Computed values

DFT-PBEsol gives VCrFe₄Pt₁₈ [I4/mmm, tetragonal] (remark: not the ground state) a ΔE_mix vs. P4/mmm VFe₂Pt₉ and P4/mmm CrFe₂Pt₉ of -0.089 meV atom⁻¹, a Poisson's ratio (Voigt–Reuss–Hill average) of 0.319, an aggregate compressional wave velocity VP of 4.686 km s⁻¹, a speed of sound (shear waves, polycrystal) of 2.414 km s⁻¹ and a Debye temperature from elastic wave velocities of 330.8 K.